Simulation summary

Sn6SbAs2Te3 [C2/m, #12]; r2SCAN+rVV10; volume-specific absorption cross-section σ_abs/V of a small sphere in H₂O (400–700 nm): 7.9 μm²/μm³; volume-specific absorption cross-section σ_abs/V of a small sphere in H₂O (700–1350 nm): 3.2 μm²/μm³
K6OSe2 [P-3m1, #164]; r2SCAN+rVV10; elastic constant C11: 39.8 GPa; elastic constant C12: 9.4 GPa; elastic constant C13: 16.3 GPa; elastic constant C33: 39.1 GPa; elastic constant C44: 14.9 GPa; elastic constant C14: 0.5 GPa